Simulation summary

crystal; case; functional; remark; result
single Cl atom inserted into amorphous TaN; in one cell, at the highest saddle of the easiest endless path, with nearby atoms Ta 2.29, Ta 2.32, N 2.46, N 2.50, N 2.58, Ta 2.63 Å away, without zero-point energy; RPBE on rescaled r2SCAN geometries; "not checked against measurements; an unconverged hop may be higher; for H in metallic glasses such barriers are mostly above the measured ones; a learned potential made the glass"; "per-atom activation energy of the permeation coefficient with Cl2 gas as the reference state 4.29 eV; diffusion activation energy 4.68 eV"
amorphous In-Ga-Zn-O (In:Ga:Zn = 1:2:1); O atom (bonded to 1 In, 1 Ga and 2 Zn at 1.85 to 2.18 Å), non-defective cell, melt-quench realization 4; LAK on r2SCAN geometries; "such values missed their lab check; a learned potential made the glass"; ¹⁷O C_Q -1.71 MHz
SiO2(101) surface in the α-cristobalite phase with a silanol number of 4.9 OH/nm² (single silanols); "etch step (*O)2SiF2 + CH3F(g) → (*O)SiF3 + *OCH3 (CH3F breaking the Si-O back bond; once the site has reacted with 1 HF), computational cell spanning 1.63 nm² in the surface plane"; r2SCAN+rVV10; this method missed its lab check on barriers; "forward barrier from the adsorbed state 2.54 eV; relative TS energy (separated reactants = 0) 2.07 eV; Ea (reverse) 2.41 eV"
charge-compensated Ca-doped tetragonal ZrO2 (P42/nmc) with Ca on 3.12% of cation sites and vacancies on 1.56% of O sites; film constrained in plane to the (111) net of the polar phase, biaxially strained by -1%, own lowest-energy orientation, alloy modeled by one Zr31CaO63 SQS; r2SCAN+rVV10; -; "ECN(Ca) 6.7; average bond length of Ca 2.318 angstrom; ECN(Zr) 6.7; average bond length of Zr 2.153 angstrom; ECN(O) 3.4; average bond length of O 2.157 angstrom"
GaAs; sodium interstitial, in the q = +1 charge state; DFT-r2SCAN; -; "separation between the sodium atom and each of its 4 nearest gallium atoms 2.64 angstrom; k_stretch(Na–Ga) for the 4 nearest Ga atoms 3.0 eV/Å²; separation between the sodium atom and each of its 6 nearest arsenic atoms 2.86 angstrom; k_stretch(Na–As) for the 6 nearest As atoms 1.6 eV/Å²"
oxygen vacancy in amorphous In–Zn–O (In:Zn = 5:1); -; DD-PBE0; "a learned potential made the glass; not checked against measurements; leaves out sites that trap nothing; some of its traps are shallow in r2SCAN, and may ionise in a larger cell"; "site-to-site standard deviation of the +2/0 thermodynamic transition level 0.51 eV; site-to-site variation (standard deviation) of the +2/0 level, after any energetically favourable hop at each charge 0.41 eV; σ_sites of the +2/0 transition level, both charges at a single site 0.44 eV"
aqueous species Zr(C2H6O7P2)(H2O)6²⁺; "square antiprismatic, singlet, ligand bound by 2 phosphoryl O, protonated at alcohol O and phosphoryl O ×2; ligand, in any protonation state: 1-hydroxyethane-1,1-diphosphonate"; B3LYP-D4/C-PCM with no outer waters; -; highest harmonic frequency 3818 cm^-1
SiGe (F-43m) at a substitutional P doping level of 3.7×10²⁰ cm⁻³ (Ge-site dopant fraction x = 1.56%); ordered alloy, periodic dopants in charge state q = 0, undoped lattice parameters from r2SCAN, w/o SOC; HSE06 on r2SCAN geometries; this method missed its lab check; theoretical bandgap shift upon doping, measured between the host-like band edges -0.026 eV
Al/Ni-terminated NiAl(110) with adsorbed AlFI; -; rev-vdW-DF2; -; "minimum adsorbate–surface Al–Ni distance 2.42 angstrom; minimum Al-Al bond length between adsorbate and surface 2.73 angstrom; minimum adsorbate–surface F–Al distance 1.96 angstrom; d_Al–F of the adsorbed species 1.80 angstrom; d_Al–I of the adsorbed species 2.49 angstrom"
gas-phase fragmentation of the MoCl(OH)⁻ anion to Cl⁻ and neutral Mo(OH); -; ωB97M-V//ωB97X-D3(BJ); not checked against measurements; ΔE of dissociation at 0 K 2.11 eV
Pca2_1 HfO2 (001) slab in vacuum (6 cation layers); polar direction c, strained +1.5% along both in-plane directions, no surface passivation, sides designated by the polarization of the bulk-truncated slab; LDA on r2SCAN+rVV10 geometries; "not checked against measurements; the film left that phase as it relaxed, and what it became depends on the search"; "(E_slab − N·E_bulk)/(2A), with E_bulk at the same strain as the slab 1.797 J m-2; formation energy from unstrained monoclinic (P21/c) bulk 596.8 meV per cation; difference in vacuum energy level, positively poled face minus negatively poled face 0.00 eV"
electron-impact fragmentation of CoH2Cl gas into a rearranged CoH2⁺ cation and the atomic anion Cl⁻; -; r2SCAN-D4//ωB97X-D3(BJ); "not checked against measurements; a ground state's spin is unsure; a species has a lower, rearranged form"; minimum energy thermochemically required for the reaction at 0 K 6.82 eV